Simulation summary

crystal & space group & case & method & remark & result \\
\hline
GeAsSe & Pnna & sheet, 1 layer & PBE+D3(BJ) & doubtful & hole effective mass (harmonic mean over directions) 2.722 m_e \\
IrCu2Al3 & C2/m & Ge substituting for Al (14-fold site), 1 in 12 & DFT (PBEsol) & - & unit-cell parameter a 4.253 angstrom; unit-cell parameter b 12.51 angstrom; unit-cell parameter c 2.969 angstrom; average nearest-neighbor distance at the 14-coordinate dopant site 2.770 angstrom; volumetric strain based on volume per atom 0.702 % \\
SrI2 & Pnma & (100) surface, 18.9 Å film & HSE06@PBE & - & ionization potential 6.89 eV \\
trigonal Ga$_{2}$AlAs$_{2}$Sb & P3m1, #156 & (11$\bar{2}$0) surface, 6.2 Å film & DFT (PBEsol) & - & surface formation energy 0.67 J/m² \\
W2MoS4Se2 & Cm & neutral Se vacancy (next to 1 Mo and 2 W), 27-atom cell & PBE+D3(BJ) & - & avg. 1NN radial relaxation around the defect (+ outward, − inward) -0.030 angstrom; maximum atomic displacement in the host lattice 0.101 angstrom \\
orthorhombic TaWMo & Fmm2, #42 & (100) surface, 4.8 Å film & DFT (PBE) & - & electronic density of states near the Fermi level (within about 0.2 eV) 1.387 states/eV per atom \\
orthorhombic NbTi$_{3}$Si$_{4}$ & Pmmm, #47 & neutral Nb on the Ti site (next to 8 Si and 4 Ti), 32-atom cell & DFT (PBEsol) & - & electronic density of states near the Fermi level (within about 0.4 eV) 0.603 states/eV per atom \\
cubic Y$_{3}$TlZnAs$_{4}$ & P$\bar{4}$3m, #215 & - & HSE06@PBE & - & calculated VBM–CBM gap 1.37 eV \\
tetragonal Hf$_{2}$Nb$_{2}$C$_{2}$PN & I4/mmm, #139 & - & DFT (PBEsol) & - & unit-cell parameter a 4.695 angstrom; unit-cell parameter c 9.221 angstrom \\
monoclinic Nb$_{3}$WS$_{5}$Te$_{3}$ & Cm, #8 & - & r²SCAN+D3(BJ) & doubtful & electronic density of states near the Fermi level (within about 0.4 eV) 0.549 states/eV per atom \\
cubic TiCo$_{2}$Mn & Fm$\bar{3}$m, #225 & (110) surface, 4.0 Å film & DFT-LDA & - & electronic density of states near the Fermi level (within about 0.2 eV) 1.139 states/eV per atom; largest atomic spin magnetic moment 2.575 μB \\
Mo2SeSTe2 & - & two-dimensional crystal & HSE06 hybrid DFT & - & calculated VBM–CBM gap 1.65 eV \\